## OH-terminated monoclinic HfO2(-111) (2.3 terminal and 2.3 bridging OH nm⁻²), reaction O-H* + HfCl4 → O-HfCl3* + HCl, 1.31 nm² cell, gas at 10 Pa
transition-state theory on HSE06-D3(BJ)//r2SCAN+rVV10 results
remark: not checked against measurements; with estimated vibrations
Arrhenius activation energy of desorption of the gaseous product (250 °C): 0.61 eV
log10 of the rate constant of desorption of the gaseous product in s⁻¹ (250 °C): 10.6

## Sc–Kr pair (neutral atoms, isolated), lowest electronic state found, relative to the separate atoms
scalar-relativistic ωB97M-V results
remark: not checked against measurements
interaction energy (0.25 Å apart): 8170.5 eV
interaction energy (0.3 Å apart): 5345.5 eV
interaction energy (0.35 Å apart): 3712.7 eV
interaction energy (0.4 Å apart): 2613.9 eV
interaction energy (0.45 Å apart): 1838.7 eV
interaction energy (0.5 Å apart): 1333.3 eV

## dissociation of adsorbed H2O into adsorbed OH and H on the O-covered, Al-terminated RuAl(100) surface (20.5 O nm⁻²), 1.07 nm² cell
optB88-vdW//rev-vdW-DF2 results
remark: the same calculation in rev-vdW-DF2 missed its lab check on clean surfaces' barriers; the surface itself rearranges; an adsorbed state may be short-lived; the layer rearranges into a higher form than its reference, and a lower one may exist; the layer has a lower arrangement that the search missed; the barrier may be too high, as the path starts above the reactants' lowest state; may include a further rebuilding of the surface
reverse activation barrier from the separately adsorbed products: 4.13 eV

## gaseous Mo(CO)4(SMe2)⁻, doublet, anion of: tetracarbonyl(dimethyl sulfide)molybdenum
ωB97X-D3(BJ) results
zero-point energy: 3.006 eV

## the gas-phase dissociation Mg(thd)2 → Mg(thd) + thd, thd: 2,2,6,6-tetramethyl-3,5-heptanedionato
r2SCAN-D4//ωB97X-D3(BJ) results
remark: not checked against measurements
bond dissociation energy at 0 K: 5.39 eV

## CoSi (space group P213, no. 198), free-standing [110] nanowire (d = 0.55 nm), 14 atoms per repeat, as Co7Si7
r²SCAN results
remark: partly reconstructed from the ideal cut; magnetic here, unlike the bulk, perhaps spuriously
density of states at the Fermi level (broadened, with the Fermi level inside its gap): 0.0470 states/(eV atom)

## underdense amorphous InGaZnO4 of density 5.53 g/cm³, O atom (bonded to 3 In and 1 Ga; 3.10 Å from the defect) at an O vacancy holding one H (charge -1; as H on metal; the missing O was bonded to 4 In; nearest metals In at 1.9 Å, In at 2.0 Å, In at 2.5 Å, In at 2.7 Å and Ga at 3.6 Å)
HSE06 on r2SCAN geometries results
remark: such values missed their lab check; a learned potential made the glass; metals trap two of the electrons, and in HSE06 such forms are almost never as stable as charge +1; includes a lasting rearrangement of the glass; the sign means little, as η is near 1
quadrupole coupling C_Q of ¹⁷O: -2.19 MHz

## SiF3N(CH3)2/TaSi2(10-12) (Si-terminated)
rev-vdW-DF2 results
C-N bond length within the adsorbate: 1.48 Å
N-Si bond length within the adsorbate: 1.73 Å
longest Si-F bond length within the adsorbate: 1.59 Å

## the reaction TaF5* + H* → TaF4* + HF* on Al-terminated Al3Ta(110)
harmonic transition-state theory on optB88-vdW//rev-vdW-DF2 results
remark: the same calculation in rev-vdW-DF2 missed its lab check on barriers; the saddle has no imaginary mode on a rigid slab
log10 of the forward rate constant in s⁻¹ (200 °C, per site at unit coverages): -5.9
log10 of the forward rate constant in s⁻¹ (300 °C, per site at unit coverages): -2.7
log10 of the forward rate constant in s⁻¹ (400 °C, per site at unit coverages): -0.4
log10 of the backward rate constant in s⁻¹ (300 °C, per site at unit coverages): 7.0

## *Ir(CH2CCH2) → *Ir + *CH2CCH2 on Ir(211)
rev-vdW-DF2 results
remark: this method missed its lab check
activation barrier from the adsorbed reactant: 0.86 eV

## Au
RPBE results
lattice constant a: 4.1981 Å
observed: a = 4.07 Å (cubic)

## reaction Rh(MeCp)(chd)* + O* → Rh(cyclo[C(CH2)CHCHCHCH])(chd)* + OH* on Rh(211), chd: 1,3-cyclohexadiene
optB88-vdW//rev-vdW-DF2 results
remark: the same calculation in rev-vdW-DF2 missed its lab check
activation barrier from the separately adsorbed reactants: 1.00 eV

## pristine NiAl (110) facet, surface Al atom (bonded to 6 Ni and 4 Al, and to W of the adsorbate; 0.1 Å above the adsorbate-free surface's top heavy atom) beside reacted W(CO)6 (split into C5O5W (on Al and Ni) and CO (on Ni)), coverage 1.08 per nm²
RPBE ΔSCF on r2SCAN+rVV10 geometries results
remark: its lab check passed, but had no case like this; its calibration, in a metal, may not carry over; other products may be lower
core-level Al 2p3/2 binding energy (from the Fermi level, calibrated to one measured line): 72.45 eV

## dehydrated amorphous SiO2 with strained, exposed Si sites and 1.4 free OH/nm², C atom (in C3H7O; bonded to 3 H and C; one of 2 alike) of reacted iPrOH (split into C3H7O (on Si) and H (on O)), coverage 0.69 per nm²
PBEsol ΔSCF on r2SCAN+rVV10 geometries results
remark: not checked against measurements; one small patch, and a learned potential made the glass; the surface is metastable, as it has a lower form; other products may be lower
core-level C 1s binding-energy shift (relative to C bonded to 3 H and C in gaseous iPrOH): -0.38 eV

## HfN (space group Fm-3m, no. 225), Co_Hf defect
RPBE on r2SCAN geometries results
remark: not checked against measurements
solution energy (against bulk Co and bulk Hf): 3.01 eV

## TMA on the clean Ru(0001) surface, coverage 0.99 per nm², intact
RPA@PBEsol//r2SCAN+rVV10 results
remark: not checked against measurements; counts from the monomer, though the vapour can be largely dimers; at best metastable, as a reacted form is lower in r2SCAN+rVV10
adsorption energy (negative if bound): -1.56 eV

## a-Si3N4 surface bearing 4.3 NH2 groups and 4.3 NH groups per nm², reaction CoCp(CO)2 → CoC7H5O2* (in which the surface's Si-N bond parts; CoCp(CO)2 = dicarbonyl(cyclopentadienyl)cobalt), 1.16 nm² cell, gas at 10 Pa
transition-state theory on HSE06-D3(BJ)//r2SCAN+rVV10 results
remark: r2SCAN+rVV10 missed its lab check on sticking probabilities; its edge-sharing tetrahedra may be unusually reactive; one patch of a glass that a learned potential made; the slab has a lower form; with estimated vibrations
log10 of the rate constant of the reaction from the adsorbed state in s⁻¹ (250 °C): -4.6

## the gas-phase reaction Bi(OH)2 → Bi(OH) + OH
ωB97M-V//PBE0-D3(BJ) results
remark: not checked against measurements
bond dissociation enthalpy at 298 K: 259.8 kJ/mol
Gibbs energy of reaction at 298 K and 1 bar: 222 kJ/mol
Gibbs energy of reaction at 500 K and 1 bar: 195 kJ/mol
Gibbs energy of reaction at 700 K and 1 bar: 169 kJ/mol

## Si32P4O74 model of phosphosilicate glass with one phosphorus atom per eight silicon atoms, one NH3 molecule, at one cell's bottleneck, in a ring of 8 Si, 1 P and 9 O atoms, centred 1.62 Å from the nearest atom of the undisturbed glass, closest contact N to Si 1.88 Å
r2SCAN on r2SCAN+rVV10 geometries results
remark: not checked against measurements; the glass is a bond-switching model; a lower path may be missing
barrier to permeation (highest point of the easiest path through the glass, relative to the free gas): 0.60 eV
barrier to diffusion (highest point of the easiest path through the glass, relative to the lowest site): 1.10 eV

## Mo (space group Im-3m, no. 229), free-standing [110] nanowire (d = 1.04 nm), 24 atoms per repeat
PBEsol on rescaled r2SCAN geometries results
largest atomic magnetic moment: 0.10 μB
lowest atomic magnetic moment (negative if opposed to the largest): -0.01 μB
net sum of the atomic magnetic moments (per 24-atom cell): 0.42 μB

## interfacial F at coincident Rh(111)/TiN(001), one solute atom per 1.00 nm², matched at 16:11 surface cells, rotated by 4.3°, TiN strained by 2.4% and -0.8%
r²SCAN results
remark: not checked against measurements; an idealized interface, with no sites tried inside the TiN; the host has moments that may be an artifact
free-surface segregation energy from a substitutional site in bulk Rh (negative if bound) (solute on the Rh fracture surface): -3.71 eV

## BCl3 on the bare Y2O3(111) surface, bixbyite structure, coverage 0.52 per nm², intact
RPBE-D3//r2SCAN+rVV10 results
remark: not checked against measurements; at best metastable, as a reacted form is lower in r2SCAN+rVV10
adsorption energy (negative if bound): -2.95 eV

## Al, interstitial F (F_i) diffusion, path: the lowest for long-range travel
GGA-PBEsol results
remark: this method missed its lab check
migration volume (positive if pressure raises the barrier): 3.7 Å³
slope of the migration barrier with tensile biaxial strain in the (111) plane (minimum over orientations): -33 meV/%
slope of the migration barrier with tensile biaxial strain in the (111) plane (maximum over orientations): -9 meV/%
slope of the migration barrier with tensile strain under uniaxial stress along [100] (minimum over orientations): -11 meV/%
slope of the migration barrier with tensile strain under uniaxial stress along [100] (maximum over orientations): -3 meV/%

## a-Al2O3 with an OH site density of 7.2 sites/nm², reaction [C2F3O2]* + MoO2Cl2 → Cl* + [C2F3O2]MoO2Cl* at a full inhibitor layer of CF3COOH (bound by CF3COOH + OH* → C2O2F3* + H2O; 3.6 per nm²), less one molecule per cell,, 1.11 nm² cell
ωB97M-V//r2SCAN+rVV10 results
remark: not checked against measurements; in the adsorbed product the ligand only bridges to the surface; one patch of a glass that a learned potential made; the slab has a lower form
reaction energy (from the separated reactants to the adsorbed products): 0.17 eV

## otherwise bare GaAs(110), reaction PH2* → PH* + H* (decomposition of an adsorbed fragment; the group's H moves to a surface As atom that is three or more bonds from its site, and its P atom bonds to a surface Ga atom that is two bonds from its site) at two bonded surface atoms (Ga-PH2 and As-H), 1.35 nm² cell
transition-state theory on rev-vdW-DF2//r2SCAN+rVV10 results
remark: r2SCAN+rVV10 missed its lab check on barriers
log10 of the rate constant of crossing the barrier in s⁻¹ (400 °C): 0.0
log10 of the rate constant of crossing the barrier in s⁻¹ (550 °C): 2.2
log10 of the rate constant of crossing the barrier in s⁻¹ (700 °C): 3.7

## F interstitial in amorphous In-Ga-O (In:Ga = 1:1), at a site where it rests at charge -1 as a fluoride ion, with F bonded to Ga at 1.99 Å, In at 2.11 Å, Fermi level at the conduction band minimum, against ½F2
HSE results
remark: a learned potential made the glass; not checked against measurements; one site in one model
formation energy (charge -1): -2.98 eV

## Mn–Ba pair (neutral atoms, isolated), lowest electronic state found
scalar-relativistic r2SCAN results
highest occupied orbital energy (1.3 Å apart): -3.73 eV
highest occupied orbital energy (1.4 Å apart): -3.08 eV
highest occupied orbital energy (1.5 Å apart): -2.65 eV
highest occupied orbital energy (1.6 Å apart): -2.34 eV
highest occupied orbital energy (1.8 Å apart): -2.97 eV
highest occupied orbital energy (2 Å apart): -3.30 eV

## gaseous WBr, name: tungsten monobromide
binary-encounter-Bethe (BEB) theory on Hartree-Fock orbitals with an ωB97M-V threshold results
remark: not checked against measurements; its ionization threshold is unsure; Hartree-Fock's electronic state may differ from DFT's
total electron-impact ionization cross section at 50 eV: 10.3 Å²
total electron-impact ionization cross section at 70 eV: 10.2 Å²
total electron-impact ionization cross section at 100 eV: 9.55 Å²
total electron-impact ionization cross section at 200 eV: 7.19 Å²
total electron-impact ionization cross section at 500 eV: 4.07 Å²
total electron-impact ionization cross section at 1000 eV: 2.44 Å²

## WSi2 (space group I4/mmm, no. 139), Ta replacing W at a stacking fault with (110) fault plane, with a shift of 1/4[1-11]
PBEsol on r2SCAN geometries results
remark: not checked against measurements
segregation energy (on the site nearest the fault plane, negative if bound): -0.069 eV
segregation energy (on the lowest site near the fault, negative if bound): -0.108 eV

## aqueous cleavage of the Si-N bond of Si(OH)3-N(SiH3)2 (a cluster model of silicon nitride) by NH2OH (by its O), 3 further explicit waters, etchant at 1 mol/L, associative path
ωB97M-V/SMD//B3LYP-D4 results
remark: this method missed its lab check
Gibbs energy of the reactant complex relative to the separated reactants (25 °C): 13.4 kJ/mol
Gibbs energy of the first transition state relative to the separated reactants (Si-O forms, 25 °C): 46.8 kJ/mol
Gibbs energy of the first intermediate relative to the separated reactants (adduct, 25 °C): 42.7 kJ/mol
Gibbs energy of the second transition state relative to the separated reactants (H transfer, 25 °C): 83.1 kJ/mol
Gibbs energy of the second intermediate relative to the separated reactants (adduct, 25 °C): 55.2 kJ/mol
Gibbs energy of the product complex relative to the separated reactants (25 °C): -0.4 kJ/mol

## pristine Pt(111), reaction Ru(tmm)(CO)3 → Ru(tmm)(CO)2* + CO* (Ru(tmm)(CO)3 = tricarbonyl(trimethylenemethane)ruthenium) at a full inhibitor layer of acetylacetone (enol) (bound by Hacac → C5H7O2* + ½ H2; 2.4 per nm²), less one molecule per cell,, 1.67 nm² cell
rev-vdW-DF2//r2SCAN+rVV10 results
remark: not checked against measurements
transition-state energy (relative to the separated reactants): -1.83 eV
activation barrier (from the adsorbed state): 0.22 eV
shift of the transition-state energy by the inhibitor (inhibited less uninhibited surface, each at its best site): 1.16 eV
reaction energy (from the separated reactants to the adsorbed products): -1.81 eV

## Cu3Au-type ZrIr3
r2SCAN + Boltzmann transport results
remark: this method missed its lab check
electron mean free path at 295 K, as ρλ over the phonon-limited resistivity: 9.21 nm
current-weighted electron mean free path at 295 K: 11.5 nm